{"compound": "BaMgAl3", "space_group": "I-4m2", "method": "r²SCAN", "density of states within about 0.2 eV of the Fermi level [states/eV per atom]": 0.344, "Drude plasma energy (mean over directions) [eV]": 3.847, "Drude plasma energy (in the basal plane) [eV]": 4.269, "Drude plasma energy (along c) [eV]": 2.819, "resistivity times mean free path, ρλ (mean over directions) [10⁻¹⁶ Ω m²]": 22.65, "resistivity times mean free path, ρλ (in the basal plane) [10⁻¹⁶ Ω m²]": 19.58}
{"compound": "Sc2IrAg", "space_group": "Fm-3m", "method": "r²SCAN", "density of states within about 0.2 eV of the Fermi level [states/eV per atom]": 0.546, "mean Fermi velocity [10⁵ m/s]": 5.111, "shear modulus (Hill average) [GPa]": 41.61, "Young's modulus (Hill average) [GPa]": 112.9, "elastic constant C11 [GPa]": 172.1, "elastic constant C12 [GPa]": 111.6}
{"compound": "RuPd5", "space_group": "P-62m", "method": "LDA", "density of states within about 0.2 eV of the Fermi level [states/eV per atom]": 1.924}
{"compound": "MnOsAl", "space_group": "P4/nmm", "system": "under uniaxial strain of +2% in the [100] direction, other dimensions fixed", "method": "MS2", "density of states within about 0.2 eV of the Fermi level [states/eV per atom]": 0.752}